Calculated properties

Cd3NCl2I in Pm / r2SCAN+rVV10 / mean distance from the Cd site to its first shell of neighbours 2.152 Å
Hg2CdSTe2 in Cm, monoclinic / r2SCAN / mean distance from the Cd site to its first shell of neighbours 2.534 Å